First-principles data

According to PBEsol, substitutional Al on Ru sites at the RuAl(110)/3C-SiC(111) interface (Si-terminated SiC) (one antisite atom per 1.64 nm², matched at 13:20 surface cells, rotated by 16.1°, SiC strained by 0.8% and -1.3%) (remark: the same calculation in r2SCAN missed its lab check; an idealized interface, with no sites tried inside the SiC; includes a transfer of charge that parted faces wouldn't have) has an antisite-induced change in W_sep per atom, Rice–Wang thermodynamic model, antisite on the SiC fracture surface (negative if embrittling) of -0.48 eV. At the PBEsol + defect scattering theory level, a defect pair of an interstitial nitrogen atom and a lanthanum-site vacancy in LaAl₂ (Fd3̄m) (remark: not checked against measurements) shows a residual resistivity increase per at.% of defects, dilute limit of 51.8 μΩ cm per at.%. At the r2SCAN level, Hf at the coincidence interface of Cu(111) with Al-terminated α-Al2O3(0001) (most stable interstitial site, one solute atom per 0.72 nm², matched at 13:4 surface cells, rotated by 13.9°, Al2O3 strained by -4.2% and -4.2%) (remark: not checked against measurements; an idealized interface, with no sites tried inside the Al2O3; the cell's two interfaces act on each other across the thin layer) shows an energy change on moving the solute from a substitutional site in bulk Cu to the segregation site of -1.18 eV. According to HSEsol, a bismuth substitutional on boron in zinc-blende BAs (in its lowest form at each charge) (remark: not checked against measurements) has a donor level (+1/0) above Ev of 1.02 eV, a shift per unit pressure of the (+1/0) defect level measured from the valence band edge, ET − EV of -4 meV/GPa and a rate of change with pressure of EC − ET for the (+1/0) level of -2 meV/GPa.